{"formula": "elementary step Ta(NH3)I3* → Ta(NH3)I2* + I* on the N-terminated (10-11) surface of ε-phase TaN", "xc": "rev-vdW-DF2", "remark": "the saddle has no imaginary mode on a rigid slab", "length of the breaking Ta-I bond in the transition state [Å]": 3.68, "net adsorbate charge at the transition state from Bader analysis [e]": -0.26, "ZPE correction to E_a,fwd [eV]": -0.01}